DFT results

Task: estimate the a relaxation time of 10 fs in r2SCAN with spin-orbit coupling result for K3Au3Sb2 (space group R-3m) (temperature: 600, doping: 19).
Answer: n-type PF_max (600 K, τ = 10 fs) 23.3 μW/(cm K²) and peak thermoelectric power factor (PF) for holes at 600 K with a constant relaxation time of 10 fs 36.8 μW/(cm K²)

Q: What does a relaxation time of 10 fs in r2SCAN give for Tl2TiCl6 (space group Fm-3m) (temperature: 600, doping: 21)?
A: The n-type PF_max (600 K, τ = 10 fs) is 32.4 μW/(cm K²) and the peak thermoelectric power factor (PF) for holes at 600 K with a constant relaxation time of 10 fs is 54.4 μW/(cm K²).

Q: What does a relaxation time of 10 fs in r2SCAN with spin-orbit coupling give for KAuTe (space group Pmma) (temperature: 600, doping: 20)?
A: The n-type PF_max (600 K, τ = 10 fs) is 12.7 μW/(cm K²) and the peak thermoelectric power factor (PF) for holes at 600 K with a constant relaxation time of 10 fs is 35.9 μW/(cm K²).

Q: What does a relaxation time of 10 fs in r2SCAN with spin-orbit coupling give for Tl3NbSe4 (space group I-43m) (temperature: 600, doping: 21)?
A: The n-type PF_max (600 K, τ = 10 fs) is 38.2 μW/(cm K²) and the peak thermoelectric power factor (PF) for holes at 600 K with a constant relaxation time of 10 fs is 49.7 μW/(cm K²).

Task: estimate the a relaxation time of 10 fs in r2SCAN with spin-orbit coupling result for TlInSe2 (thallium indium selenide) (space group R3m) (temperature: 600, doping: 19).
Answer: n-type PF_max (600 K, τ = 10 fs) 43.6 μW/(cm K²) and peak thermoelectric power factor (PF) for holes at 600 K with a constant relaxation time of 10 fs 19.6 μW/(cm K²)

Q: What does Boltzmann transport at a constant relaxation time (r2SCAN's bands fitted to HSE06's, with spin-orbit coupling) give for RbKCu2H4 (space group P2/c)?
A: The n-type PF_max (600 K, τ = 10 fs) is 16.6 μW/(cm K²), the maximum n-type power factor along the best axis at 600 K (τ = 10 fs) is 26.6 μW/(cm K²), the peak thermoelectric power factor (PF) for holes at 600 K with a constant relaxation time of 10 fs is 38.0 μW/(cm K²), the (S²σ)_max for hole doping along the highest-PF axis (CRTA, τ = 10 fs, T = 600 K) is 106.7 μW/(cm K²), the electron conductivity effective mass at n = 10²¹ cm⁻³ and 600 K is 0.56 m_e and the Seebeck coefficient at 600 K and an electron concentration of 10²¹ cm⁻³ in the constant relaxation time approximation is -38 μV/K.

Q: What does a relaxation time of 10 fs in PBEsol give for K2AgBi (space group Cmcm) (temperature: 600, doping: 19)?
A: The n-type PF_max (600 K, τ = 10 fs) is 7.8 μW/(cm K²) and the peak thermoelectric power factor (PF) for holes at 600 K with a constant relaxation time of 10 fs is 58.1 μW/(cm K²).

Q: What does a relaxation time of 10 fs in r2SCAN with spin-orbit coupling give for NdZnPO (space group R-3m) (temperature: 600, doping: 20)?
A: The n-type PF_max (600 K, τ = 10 fs) is 47.4 μW/(cm K²) and the peak thermoelectric power factor (PF) for holes at 600 K with a constant relaxation time of 10 fs is 21.0 μW/(cm K²).